Simulation summary

Formula & Case & Functional & Remark & Result \\
\hline
diffusion of the Al vacancy along the Σ5 (210)[001] symmetric tilt grain boundary in CsCl-type NiAl & - & PBEsol & not checked against measurements & barrier height for diffusive migration along [001] 0.92 eV; barrier height for diffusive migration along [1-20] 1.75 eV; minimum migration barrier over directions, relative to the bulk value -0.98 eV; migration barrier in the easiest direction minus the bulk's, plus the segregation energy -1.26 eV \\
CaF2-type cobalt disilicide & migration of the Pt_Co–V_Co pair, path: the lowest for long-range travel & RPBE & not checked against measurements & migration barrier 2.59 eV \\